DFT results

Mo₃S₇SnTe (space group P3m1), +0.5% uniaxial strain along [1-100] by HISS+SOC => calculated band gap 0.00 eV
CsSrF3 (space group R3c), on the lattice of CsBaF3 by GW (G0W0@PBEsol) => calculated band gap 8.93 eV
SrCu2O4 (space group I41/a) by DFT-r2SCAN => calculated band gap 1.02 eV
AlAsCa₄ (space group P4/mmm) by DFT-HSE06 => calculated band gap 0.00 eV
NbMo5 (space group P2/m) by HSE12s => calculated band gap 0.00 eV
MgZn5S6 (space group P3m1) by DFT-HSE06 => calculated band gap 3.45 eV
MoNi (space group P2₁/m) by DFT-HSE06 => calculated band gap 0.00 eV
Li2SnI6 (space group R-3) by r²SCAN+D3(BJ) => calculated band gap 1.27 eV
KScSe₂ (space group P-3m1) by DFT-HSE06 => calculated band gap 2.40 eV
CSc₂ (space group P-3m1), +1% biaxial strain in the (0001) plane by DFT-HSE06 => calculated band gap 0.00 eV
LiHfPtAl (space group F-43m) by HLE17 => calculated band gap 1.39 eV
InSbSe₃ (space group P2₁/m) by HSE03 => calculated band gap 0.75 eV [observed: InSbSe3 (α, orthorhombic): band gap = 1.1 eV]
thortveitite-type O₇P₂Zn₂ by HISS => calculated band gap 7.14 eV
rock-salt BaTe by DFT-PBEsol => calculated band gap 1.45 eV
CuAu-I AlAs₂Ga, at 1 GPa by DFT (LDA) => calculated band gap 0.95 eV
Al₃MnRh₂ (space group P4/mmm), -0.75% biaxial strain in the (001) plane by optB88-vdW => calculated band gap 0.00 eV
BeZn3S4 (space group R3m), +2.4% uniaxial strain along [1-100] by DFT-HSE06 => calculated band gap 3.72 eV
I₄Na₂Sr (space group C2/m) by DD-r²SCANH => calculated band gap 6.09 eV
AsRhTe (space group P2₁3) by r²SCAN+D3(BJ)-ATM => calculated band gap 0.72 eV
AsAuBa₂ (space group R3m) by GW (G0W0@r²SCAN) => calculated band gap 1.15 eV
Se₂TaTe₂W (space group P3m1), +1% biaxial strain in the (0001) plane, other dimensions held by rVV10 => calculated band gap 0.00 eV
Ba2GaSbO6 (space group Fm-3m) by HISS+SOC => calculated band gap 3.56 eV
Cs₂F₄KRb (space group P2/m), on the lattice of Cs2RbTlF4 by DFT-PBEsol => calculated band gap 5.46 eV
Al₂MgSi₂ (space group P-3m1) by vdW-DF-cx => calculated band gap 0.00 eV
Ba₂HfS₄ (space group I4/mmm), -2.25% biaxial strain in the (001) plane, other dimensions held by HISS+SOC => calculated band gap 1.96 eV
HgMg₂SeTe₂ (space group Cm) by DFT-r2SCAN => calculated band gap 1.52 eV
Ge₃Y (space group Cmcm), +2% uniaxial strain along [010], other dimensions held by r²SCAN+D3(BJ)-ATM => calculated band gap 0.00 eV
hawleyite (CdS) by GW (G0W0@HSE06) => calculated band gap 2.50 eV [observed: band gap = 2.42 eV (sphalerite, 298 K)]
Te₄TiZr (space group C2/m), at 1 GPa by LAK => calculated band gap 0.00 eV
B1 OZn, +1.5% uniaxial strain along [001] by DFT-HSE06 => calculated band gap 2.44 eV [observed: unstrained OZn (P63mc): band gap = 3.35 eV (300 K)]
Ag₃As₂O₈Sc (space group C2/m) by r²SCAN+D3(BJ)-ATM+SOC => calculated band gap 1.40 eV
AlGa₂InP₄ (space group P3m1), on the lattice of InGa2AlAs4 by DFT-HSE06 => calculated band gap 1.47 eV